Computed values

According to PBE0, MgSn2GeO4 [Pm, No. 6] (remark: doubtful: it includes the strain energy of another functional's geometry) has a mixing energy relative to MgSn3O4 and MgGe3O4 in the Amm2 structure of 6.374 meV/atom.